Simulation summary

RPBE at r2SCAN's lattice gives a cadmium–silicon defect pair (Cd_Ga–Si_Ga) in wurtzite GaN in P6_3mc (charge 0, C1 symmetry, local vibrational mode: the highest of 10 found about its light atoms, mainly a stretch of N-Si) (remark: the defect has a further local mode, which wasn't calculated) a harmonic wavenumber of 855 cm-1.
r2SCAN+rVV10 gives the band of the antisymmetric Al-O stretch of O bonded to three Al and Hf (mixed with the symmetric Hf-O stretch of O bonded to three Al and Hf; Al-O stretch of O bonded to three Al and Hf; the higher in wavenumber of 2 such; one mode per cell) at the reacting site before the step HfCl3* → HfCl2* + Cl* (earlier: HfCl4 dissociates at its bond to Cl) on bare α-Al2O3(0001) slab (1.4 nm² cell) (remark: such values missed their lab check in r2SCAN+rVV10; other bonds also changed, which the equation doesn't show) a harmonic wavenumber of 800 cm-1.
r2SCAN+rVV10 predicts that the band of the bend of OH bonded to Ga and In (the lower in wavenumber of 2 such; one mode per cell) at the reacting site after the step O-H* + HfCl4 → O-HfCl3* + HCl on amorphous InGaZnO4 surface with 6.9 OH groups per nm² (1.2 nm² cell) (remark: such values missed their lab check in r2SCAN+rVV10; one small patch, and a learned potential made the glass; the product may have lower forms) has a harmonic wavenumber of 851 cm-1.
rev-vdW-DF2 predicts that the band of the W-O stretch of O bonded to Mo and three W (mixed with the antisymmetric W-O stretch of O bonded to Mo and three W; antisymmetric Mo-O stretch of O bonded to Mo and three W; the 3rd highest in wavenumber of 3 such; one mode per cell) at the reacting site after the step MoO2Cl* → MoO2* + Cl* (earlier: MoO2Cl2 dissociates at its bond to Cl) on bare W(110) surface (1.1 nm² cell) (remark: such values missed their lab check in r2SCAN+rVV10; other bonds also changed, which the equation doesn't show; the product may have lower forms) has a harmonic wavenumber of 309 cm-1.
GGA-PBEsol gives the band of the Ru-C stretch of CH bonded to two C and Ru (mixed with the skeletal bend at CH bonded to two C and Ru; one mode per cell) at the reacting site before the step C5H5* → C5H4* + H* (earlier: Cp is adsorbed alone) on bare Ru(0001) surface (1.0 nm² cell) (remark: such values missed their lab check in r2SCAN+rVV10) a harmonic wavenumber of 411 cm-1.
r2SCAN+rVV10 predicts that the band of the Mo-O stretch of O bonded to Mo and two Ti (one mode per cell) at the reacting site after the step MoO2Cl2 → MoO2Cl* + Cl* on anatase TiO2(101), bare (1.2 nm² cell) (remark: such values missed their lab check in r2SCAN+rVV10; the product may have lower forms) has a harmonic wavenumber of 775 cm-1.
PBEsol at r2SCAN's lattice gives a beryllium–hydrogen defect pair (Be_Al–H_i) in w-AlN (charge 0, C3v symmetry, local vibrational mode: the only one, mainly a stretch of N-H) a harmonic wavenumber of 3390 cm-1.
GGA-PBEsol predicts that the band of the antisymmetric Mo-O stretch of O bonded to C and three Mo (one mode per cell) at the reacting site before the step OMe* → O* + CH3* (earlier: OMe is adsorbed alone) on bare Mo(110) surface (1.1 nm² cell) (remark: such values missed their lab check in r2SCAN+rVV10) has a harmonic wavenumber of 321 cm-1.
r2SCAN+rVV10 gives the band of the O-H stretch of hydrogen-bonded OH bonded to three Mg (the higher in wavenumber of 2 such; one mode per cell) at the reacting site after the step O-H* + Hf(NMe2)4 → O-Hf(NMe2)3* + HNMe2 on hydroxylated MgO(111), bridging OH density 13.1/nm² (0.9 nm² cell) (remark: such values missed their lab check in r2SCAN+rVV10; the product may have lower forms) a harmonic wavenumber of 3622 cm-1 and a harmonic wavenumber with D in place of H of 2639 cm-1.
r2SCAN+rVV10 predicts that the band of the twist of NH2 bonded to Hf and Si (mixed with the wag of NH2 bonded to Hf and Si; the higher in wavenumber of 2 such; one mode per cell) at the reacting site before the step N-H* + N-Hf(NH2)3* → (N)2Hf(NH2)2* + NH3 (earlier: HfCl4 binds at N-H and loses Cl as HCl, then NH3 replaces the grafted group's Cl with NH2, releasing HCl (three times)) on β-Si3N4(0001) surface terminated with 6.0 NH2 and 6.0 NH per nm² (1.5 nm² cell) (remark: such values missed their lab check in r2SCAN+rVV10) has a harmonic wavenumber of 1034 cm-1.
r2SCAN meta-GGA gives Na on Cu's site next to interstitial H in Cu2O in Pn-3m (charge +1, C1 symmetry, local vibrational mode: the 5th highest of 6, mostly of atoms other than the defect's H, in a phonon gap) (remark: its lab check passed, but had no case like this; the structure may be metastable in r2SCAN) a harmonic wavenumber of 420 cm-1, a harmonic wavenumber (D in place of the defect's H) of 403 cm-1 and a harmonic wavenumber (¹⁸O in place of ¹⁶O at an O 0.98 Å from the defect's H) of 404 cm-1.
GGA-PBEsol predicts that the band of the bend of OH bonded to two Hf (mixed with the Hf-O stretch of OH bonded to two Hf; the 4th highest in wavenumber of 4 such; one mode per cell) at the reacting site after the step O-HfCl3* + H2O → O-HfCl2(OH)* + HCl (earlier: HfCl4 binds at O-H and loses Cl as HCl) on hydroxylated m-HfO2(-111) with 2.3 terminal and 2.3 bridging OH groups per nm² (1.3 nm² cell) (remark: such values missed their lab check in r2SCAN+rVV10; the product may have lower forms) has a harmonic wavenumber of 464 cm-1.
GGA-PBEsol predicts that the band of the symmetric C-H stretch of CH3 bonded to N (one mode per cell) at the reacting site after the step O-H* + (O)2Hf(NEtMe)2* → (O)3Hf(NEtMe)* + HNEtMe (earlier: Hf(NEtMe)4 binds at O-H and loses NEtMe as HNEtMe, then the grafted group loses NEtMe as HNEtMe to another O-H) on amorphous SiO2 surface with 4.1 OH groups per nm² (1.5 nm² cell) (remark: such values missed their lab check in r2SCAN+rVV10; one small patch, and a learned potential made the glass; the product may have lower forms) has a harmonic wavenumber of 2898 cm-1.
GGA-PBEsol gives the band of the symmetric In-C stretch of CH3 bonded to In (one mode per cell) at the reacting site after the step InMe3 → InMe2* + Me* on bare Rh(111) (1.0 nm² cell) (remark: such values missed their lab check in r2SCAN+rVV10; the product may have lower forms) a harmonic wavenumber of 441 cm-1.
PBEsol at r2SCAN's lattice predicts that a nitrogen–hydrogen defect pair (N_As–H_i) in zinc-blende GaAs (charge 0, C3v symmetry, local vibrational mode: the 2nd highest of 4, a bend or wag of H across its bond to N, 2-fold degenerate) has a harmonic wavenumber (64-site cell, one k-point) of 909 cm-1.
rev-vdW-DF2 predicts that the band of the antisymmetric Si-H stretch of SiH2 bonded to two Si (one mode per cell) at the reacting site after the step Si2H6(g) → Si2H5* + H* (at the two atoms of one dimer (bare Si and bare Si)) on clean 2×1-reconstructed Si0.5Ge0.5(001) surface (2.5 nm² cell) (remark: the product may have lower forms) has a harmonic wavenumber of 2119 cm-1.
HSE06 at r2SCAN's lattice predicts that a carbon–hydrogen defect pair (C_As–H_i) in zinc-blende AlAs (charge -2, C2v symmetry, local vibrational mode: the highest of 14, an asymmetric Al-H-Al stretch) has a harmonic wavenumber (64-site cell, one k-point) of 1239 cm-1.
r2SCAN meta-GGA gives a nitrogen–silicon defect pair (N_O–Si_Al) in rhombohedral LaAlO3 (charge +4, C1 symmetry, local vibrational mode: the 5th highest of 5 found about its light atoms) (remark: its lab check passed, but had no case like this) a harmonic wavenumber of 867 cm-1, a harmonic wavenumber (³⁰Si in place of ²⁸Si at the defect's Si) of 865 cm-1 and a harmonic wavenumber (¹⁵N in place of ¹⁴N at the defect's N) of 854 cm-1.
rev-vdW-DF2 predicts that the band of the scissor of PH2 bonded to Ge (one mode per cell) at the reacting site after the step PH3(g) → PH2* + H* (at two bonded surface atoms (bare Ge and bare Ge)) on otherwise H-covered Si(110) (1.3 nm² cell) (remark: the product may have lower forms) has a harmonic wavenumber of 1051 cm-1.
HSE06 at r2SCAN's lattice predicts that a tantalum–hydrogen defect pair (Ta_Zr–H_i) in monoclinic ZrO2 in P2_1/c (charge -1, C1 symmetry, local vibrational mode: the highest of 3, mainly a stretch of Ta-H) has a harmonic wavenumber of 1725 cm-1.
RPBE at r2SCAN's lattice predicts that a vacancy of P next to interstitial H in zinc-blende InP in F-43m (charge 0, C2v symmetry, local vibrational mode: the highest of 3, an asymmetric In-H-In stretch) (remark: the cell may be too small; may depend on the cell's size and k-points; rough, as the stretch pulls hard on its neighbours) has a harmonic wavenumber of 963 cm-1.
r2SCAN+rVV10 predicts that the band of the symmetric Co-O stretch of O bonded to three Co and Mo (mixed with the Mo-O stretch of O bonded to three Co and Mo; one mode per cell) at the reacting site after the step MoOCl4 → MoOCl3* + Cl* on bare Co(0001) surface (0.8 nm² cell) (remark: such values missed their lab check in r2SCAN+rVV10; the product may have lower forms) has a harmonic wavenumber of 413 cm-1.
GGA-PBEsol predicts that the band of the symmetric Mo-O stretch of O bonded to In and Mo (one mode per cell) at the reacting site after the step MoO2Cl2 → MoO2Cl* + Cl* on bare bixbyite In2O3(111) (1.8 nm² cell) (remark: such values missed their lab check in r2SCAN+rVV10; other bonds also changed, which the equation doesn't show; the product may have lower forms) has a harmonic wavenumber of 929 cm-1.
PBEsol at r2SCAN's lattice predicts that P on Si's site next to P on Si's site in Si2N2O in Cmc21 (charge 0, C1 symmetry, local vibrational mode: the 2nd highest of 2, mostly of atoms other than the defect's P, in a phonon gap) (remark: its lab check passed, but had no case like this) has a harmonic wavenumber of 859 cm-1.
r2SCAN meta-GGA gives an aluminum–tin defect pair (Al_Zn–Sn_Zn) in wurtzite ZnO in P6_3mc (charge +1, Cs symmetry, local vibrational mode: the 2nd highest of 7) (remark: its lab check passed, but had no case like this; the structure may be metastable in r2SCAN) a harmonic wavenumber of 717 cm-1.
rev-vdW-DF2 gives the band of the Ir-F stretch of F bonded to Ir (one mode per cell) at the reacting site before the step F* + H* → HF (earlier: HF dissociates at a bond to H) on bare Ir(111) surface (1.0 nm² cell) (remark: such values missed their lab check in r2SCAN+rVV10) a harmonic wavenumber of 517 cm-1.
rev-vdW-DF2 predicts that the band of the less bonded S-H stretch of hydrogen-bonded SH2 bonded to Zn (2 modes per cell) at the reacting site before the step S-H* + MoO2Cl2 → S-MoO2Cl* + HCl on zinc-blende ZnS(110) with 1 ML of H2S (one per surface Zn), one-third dissociated into SH and H (1.2 nm² cell) has a harmonic wavenumber (intensity-weighted mean) of 2341 cm-1.
r2SCAN meta-GGA predicts that a carbon–rhenium defect pair (C_S–Re_Mo) in molybdenite (MoS2) in P6_3/mmc (2H polytype, at the measured lattice, charge 0, Cs symmetry, local vibrational mode: the 2nd highest of 3) has a harmonic wavenumber of 600 cm-1 and a harmonic wavenumber (¹³C in place of ¹²C at the defect's C) of 578 cm-1.
RPBE at r2SCAN's lattice gives a boron–hydrogen defect pair (B_Be–H_i) in α-BeO (charge 0, Cs symmetry, local vibrational mode: the 2nd highest of 3, a bend or wag of H across its bond to B) a harmonic wavenumber of 1798 cm-1.
r2SCAN+rVV10 gives the band of the C-C stretch of CH3 bonded to C (mixed with the N-C stretch of CH3 bonded to N; the highest in wavenumber of 3 such; one mode per cell) at the reacting site after the step O-H* + Hf(NEtMe)4 → O-Hf(NEtMe)3* + HNEtMe on germanium (100)-(2×1) surface with one OH group and one hydrogen atom per dimer and the groups lined up on one side of the row (1.3 nm² cell) (remark: the product may have lower forms) a harmonic wavenumber of 1044 cm-1.